Calculated properties

PdPtNi2 (R-3m) / PET-OMat-S (machine-learned potential) / min. optical phonon freq. at Γ (imag. as negative) 62.24 1/cm
VCoSi (F-43m) / MACE-MPA-0 (machine-learned potential) / min. optical phonon freq. at Γ (imag. as negative) 237.7 1/cm
WMoO5 (Amm2) / PET-OMat-S (machine-learned potential) / min. optical phonon freq. at Γ (imag. as negative) 83.24 1/cm
Nb3Mo5N8 (Cm) / PET-MAD-S 1.6 (machine-learned potential) / min. optical phonon freq. at Γ (imag. as negative) -120.8 1/cm
TiTaAl2 (P2/m) / PET-OMat-S (machine-learned potential) / min. optical phonon freq. at Γ (imag. as negative) 109.9 1/cm
WCoNi2 (F-43m) / SevenNet-l3i5 (machine-learned potential) / min. optical phonon freq. at Γ (imag. as negative) 129.8 1/cm
cubic AgTaO3, -3% biaxial strain in the (001) plane, other dimensions held / PBEsol / min. optical phonon freq. at Γ (imag. as negative) -162.0 1/cm
ordered Cd0.5Hg0.5S (P-4m2), -2.25% biaxial strain in the (001) plane / Stillinger-Weber (force field) / min. optical phonon freq. at Γ (imag. as negative) 103.1 1/cm
Cs4SnPBr3 (P-6m2) / PET-MAD-S 1.6 (machine-learned potential) / min. optical phonon freq. at Γ (imag. as negative) -69.19 1/cm
half-Heusler TiPtGe (F-43m), +0.5% biaxial strain in the (111) plane / PBEsol / min. optical phonon freq. at Γ (imag. as negative) 195.3 1/cm
Pt3Hg (Pm-3m), +1.6% biaxial strain in the (111) plane / PBEsol / min. optical phonon freq. at Γ (imag. as negative) 92.88 1/cm
ZrWSe4 (Pc) / GFN1-xTB (tight binding) (remark: doubtful: it relaxed to a cell whose proportions differ from the given one's by over 8%) / min. optical phonon freq. at Γ (imag. as negative) 57.24 1/cm